First-principles data

Formula	Symmetry	System	Theory	Result
Hf4Sb2AsP	#164	neutral arsenic on the phosphorus site (As_P), 32-atom host supercell, chemical potentials taken from the elemental phases	r2SCAN meta-GGA	E_f 0.7 eV
HfZr2TiS8	#1	selenium-for-sulfur substitution (Se_S) (site 8 of 8), 1 in every 16 substituted	r2SCAN+D3(BJ)	energy of substitution 0.5 eV
CoPt2Cu4	Immm	(010) surface, 5.4 Å film	DFT (PBEsol)	vacuum work function 5.0 eV
LiLa2O3H (010)	#71	d_slab = 9.3 Å	N12-SX	computed electronic band gap 2.9 eV